* YGaTe3 in Cmc21: r2SCAN+D3(BJ) density ρ 5.286 g/cm^3, avg. NN distance rNN 2.703 Å, unit cell dimension a 4.257 Å, cell parameter along the b axis 22.57 Å, unit-cell edge length c 7.081 Å, ⟨dNN⟩ (Y site, 6-fold coordination) 3.062 Å
* ordered SrScIn0.5Ga0.5 in Imma: DFT-r2SCAN density ρ 4.067 g/cm^3, avg. NN distance rNN 3.015 Å, unit cell dimension a 7.004 Å, cell parameter along the b axis 7.030 Å, unit-cell edge length c 14.92 Å, mean In–neighbor distance (4 nearest neighbors) 2.957 Å